First-principles data

According to DFT (r2SCAN), CuGa3P2Se2 (P-4m2) has a bulk modulus B of 78 GPa. According to r2SCAN+rVV10, InAs2Se6 (C2/c) has a formation enthalpy of -0.2 eV/atom. According to hybrid DFT (HSE06), CrSiS3 (R-3) has a computed band-gap energy of 2.5 eV. According to r2SCAN+rVV10, Cs2Pt (Pn-3m) has a volume of 62 Å³ per atom. At the r2SCAN+D4 level, the (10-12) facet of W2Si3As3SeS3 (P-6) (remark: may be polar) shows a surface energy γ of 0.9 J/m^2. At the HSE06+D3 level, NOF3 (R3m) shows a computed band-gap energy of 8.3 eV. At the r2SCAN+U level, Ca3Mn2W2O12 (P1) shows a lowest optical phonon frequency at Γ of 91 1/cm. According to r2SCAN+rVV10, AlSbAs2 (Pnma) has a bulk modulus B of 47 GPa. According to DFT (r2SCAN), NaIn4 (I4/mmm) has a total magnetic moment per atom of 0.0 μB/atom. At the B3LYP level, NaAlTi7O16 (Pmm2) shows an optical permittivity ε_opt of 3.78, a lowest optical phonon frequency at Γ of 54 1/cm and a maximum zone-center phonon frequency with LO-TO splitting of 889 1/cm. According to Boltzmann equation in r2SCAN, Cs2Pb2O3 (I213) (temperature: 300) has a directionally averaged lattice contribution to the thermal conductivity at 300 K (DFT, r2SCAN) of 0.79 W m⁻¹ K⁻¹, a lattice thermal conductivity along the least conductive direction at 300 K (BTE, r2SCAN) of 0.79 W m⁻¹ K⁻¹, a lattice thermal conductivity anisotropy ratio κ_max/κ_min at 300 K (BTE, r2SCAN) of 1.00, a mean relative phonon linewidth at 300 K (BTE, r2SCAN) of 6.42 % and a coherence fraction κC/(κP + κC) at 300 K from r2SCAN BTE calculations of 23.21 %. According to HSEsol, BaPbHf2S6 (P21/m) has a computed smallest direct gap of 1.79 eV and a density of 6.39 g/cm³.